gas-phase dissociative electron attachment e⁻ + SiMe(NH2)3 → SiMe(NH2)2 + NH2⁻ / PBE0-D3(BJ)//ωB97X-D3(BJ) (remark: not checked against measurements) / thermochemical threshold Eth(0 K) 4.02 eV
gas-phase ion-pair dissociation e⁻ + BOF → BO⁺ + F⁻ + e⁻ / PBE0-D3(BJ)//ωB97X-D3(BJ) (remark: not checked against measurements) / thermochemical threshold Eth(0 K) 16.81 eV
dissociative electron attachment to gas-phase LiH producing Li⁻ and H / PBE0-D3(BJ)//ωB97X-D3(BJ) (remark: not checked against measurements) / thermochemical threshold Eth(0 K) 1.67 eV
gas-phase dissociative electron attachment e⁻ + InMe(tBu) → In(tBu) + CH3⁻ / CCSD(T)//ωB97X-D3(BJ) (remark: not checked against measurements) / thermochemical threshold Eth(0 K) 1.07 eV
gas-phase ion-pair dissociation e⁻ + VOCl → VCl⁺ + O⁻ + e⁻ / r2SCAN-D4//ωB97X-D3(BJ) (remark: not checked against measurements) / thermochemical threshold Eth(0 K) 12.54 eV
gas-phase dissociative electron attachment e⁻ + Si(nPr)(OMe) → Si(nPr) + OCH3⁻ / PBE0-D3(BJ)//ωB97X-D3(BJ) (remark: not checked against measurements) / thermochemical threshold Eth(0 K) 3.05 eV
gas-phase ion-pair dissociation e⁻ + SiH3I → SiH2I⁺ + H⁻ + e⁻ / PBE0-D3(BJ)//ωB97X-D3(BJ) (remark: not checked against measurements) / thermochemical threshold Eth(0 K) 10.75 eV
the gas-phase dissociative electron attachment e⁻ + MoCp2Cl2 → MoCp2Cl + Cl⁻ / ωB97M-V//ωB97X-D3(BJ) (remark: not checked against measurements) / thermochemical threshold Eth(0 K) -0.76 eV
the gas-phase dissociative electron attachment e⁻ + TiCl3(acac) → TiCl3 + acac⁻, acac: acetylacetonato / ωB97M-V//ωB97X-D3(BJ) (remark: not checked against measurements) / thermochemical threshold Eth(0 K) 0.87 eV
gas-phase electron-impact dissociative ionization e + S(O)H → SH⁺ + O + 2e / ωB97M-V//ωB97X-D3(BJ) (remark: not checked against measurements) / thermochemical threshold Eth(0 K) 14.62 eV
gas-phase electron-impact dissociative ionization e + ZrCl4 → ZrCl3⁺ + Cl + 2e / PBE0-D3(BJ)//ωB97X-D3(BJ) (remark: not checked against measurements) / thermochemical threshold Eth(0 K) 12.68 eV
gas-phase DEA reaction CH3F + e⁻ → CH3 + F⁻ / B2GP-PLYP-D3(BJ)//ωB97X-D3(BJ) (remark: not checked against measurements) / thermochemical threshold Eth(0 K) 1.26 eV
dissociative electron ionisation of an isolated W(CO)5(OH2) molecule into W(CO)5⁺, neutral H2O and 2 outgoing electrons / r2SCAN-D4//ωB97X-D3(BJ) (remark: not checked against measurements) / thermochemical threshold Eth(0 K) 9.48 eV
gas-phase DEA reaction SiHBrI2 + e⁻ → SiHI2 + Br⁻ / PBE0-D3(BJ)//ωB97X-D3(BJ) (remark: not checked against measurements) / thermochemical threshold Eth(0 K) 0.41 eV
dissociative attachment process e + ZrH2F2 → H + ZrHF2⁻ in the gas phase / r2SCAN-D4//ωB97X-D3(BJ) (remark: not checked against measurements) / thermochemical threshold Eth(0 K) 2.20 eV
the gas-phase dissociative ionization e⁻ + TiI3 → TiI2 + I⁺ + 2 e⁻ / PBE0-D3(BJ)//ωB97X-D3(BJ) (remark: not checked against measurements; includes a large, rough spin-orbit shift) / thermochemical threshold Eth(0 K) 13.27 eV